Q: What does TM give for LaMo2C2 (I4/mmm, #139)?
A: The volume is 15 Å³/atom.

Q: What does PET-MAD-S 1.6 (machine-learned potential) give for CaCu2Sn (R-3m, #166)?
A: The lowest optical phonon at the zone centre (negative if imaginary) is 35.59 cm⁻¹.